Al2Cu (I4/mcm), C trapped at a vacancy of Cu; PBEsol on rescaled r2SCAN geometries (remark: not checked against measurements); log10 of the vacancy-to-host-atom ratio at which half of the carbon is trapped at 100 °C: -6.6; log10 of the vacancy-to-host-atom ratio at which half of the carbon is trapped at 400 °C: -4.3; log10 of the vacancy-to-host-atom ratio at which half of the carbon is trapped at 800 °C: -3.2
Si2Ti (Fddd), C trapped at a vacancy of Ti; PBEsol on rescaled r2SCAN geometries (remark: not checked against measurements); log10 of the vacancy-to-host-atom ratio at which half of the carbon is trapped at 100 °C: -7.2; log10 of the vacancy-to-host-atom ratio at which half of the carbon is trapped at 400 °C: -4.3; log10 of the vacancy-to-host-atom ratio at which half of the carbon is trapped at 800 °C: -3.0
V (Im-3m), C trapped at a vacancy; RPBE on rescaled r2SCAN geometries (remark: not checked against measurements; run without spin, though r2SCAN would give the crystal moments); log10 of the vacancy-to-host-atom ratio at which half of the carbon is trapped at 100 °C: -5.4; log10 of the vacancy-to-host-atom ratio at which half of the carbon is trapped at 400 °C: -3.4; log10 of the vacancy-to-host-atom ratio at which half of the carbon is trapped at 800 °C: -2.5
AlOs (Pm-3m), C trapped at a vacancy of Os; r2SCAN (remark: not checked against measurements); log10 of the vacancy-to-host-atom ratio at which half of the carbon is trapped at 100 °C: -4.4; log10 of the vacancy-to-host-atom ratio at which half of the carbon is trapped at 400 °C: -2.8; log10 of the vacancy-to-host-atom ratio at which half of the carbon is trapped at 800 °C: -2.1
AuAl2 (Fm-3m), C trapped at a vacancy of Au; r2SCAN+rVV10 on rescaled r2SCAN geometries (remark: not checked against measurements); log10 of the vacancy-to-host-atom ratio at which half of the carbon is trapped at 100 °C: -38.9; log10 of the vacancy-to-host-atom ratio at which half of the carbon is trapped at 400 °C: -22.3; log10 of the vacancy-to-host-atom ratio at which half of the carbon is trapped at 800 °C: -14.7
Al2Pt (Fm-3m), C trapped at a vacancy of Al; RPBE on rescaled r2SCAN geometries (remark: not checked against measurements; a lower, broken-up form of the interstitial isn't counted); log10 of the vacancy-to-host-atom ratio at which half of the carbon is trapped at 100 °C: -13.1; log10 of the vacancy-to-host-atom ratio at which half of the carbon is trapped at 400 °C: -7.7; log10 of the vacancy-to-host-atom ratio at which half of the carbon is trapped at 800 °C: -5.2